First-principles data

orthorhombic InAlSnO$_{4}$ (Pnma) / r2SCAN+rVV10 / volume: 16.0 Å³/atom
monoclinic MnInO(AsO$_{4}$) (P2$_{1}$/c) / r2SCAN+U+rVV10 / density: 5.34 g/cm³ / energy above competing phases: 7 meV/atom
trigonal ordered In$_{0.5}$Al$_{1.5}$S$_{3}$ (P3$_{1}$) / HSE06 / calculated least direct gap: 3.24 eV
AgCo2InTe6 (P1) / r2SCAN+rVV10 / volume: 26.7 Å³/atom
orthorhombic Ti$_{3}$BO(001) (Pnma) / r²SCAN / work function: 3.28 eV
LaCoInO5 (Pnma) / r2SCAN+U (remark: the magnetic order is undecided) / net moment: 0.38 μB/atom
monoclinic HoNiPb$_{5}$ (C2/m) / r²SCAN / energy of formation: -0.18 eV/atom
rhombohedral AlCr$_{7}$O$_{12}$ (R$\bar{3}$) / r2SCAN+U / net moment: 0.00 μB/atom
tetragonal Sr$_{2}$Mn$_{2}$NCl$_{5}$ (P$\bar{4}$2$_{1}$m) / r2SCAN+U+rVV10 / bulk modulus: 45 GPa
trigonal Al$_{2}$SnAs$_{2}$ (P3) / r2SCAN+rVV10 / volume: 25.5 Å³/atom
tetragonal Ta$_{6}$GeBi (P4/nmm) / r²SCAN / volume: 19.8 Å³/atom
NaCaBiO4 (Pnma) / HSE06 / volume: 13.5 Å³/atom